{"formula": "InGaZnO4 (amorphous, low density, 4.75 g/cm³)", "case": "O atom (bonded to 2 In, 1 Ga and 1 Zn; 3.58 Å from the defect) at interstitial H (charge -1; as a hydroxyl; nearest metals Ga at 2.4 Å, Zn at 2.6 Å, In at 2.8 Å, Zn at 3.3 Å and Zn at 3.4 Å)", "xc": "DFT (r2SCAN)", "remark": "such values missed their lab check; a learned potential made the glass; metals trap two of the electrons, and in HSE06 such forms are almost never as stable as charge +1; includes a lasting rearrangement of the glass; the sign means little, as η is near 1", "¹⁷O quadrupole coupling C_Q (eQV_zz/h) [MHz]": -2.23, "η_Q": 0.95}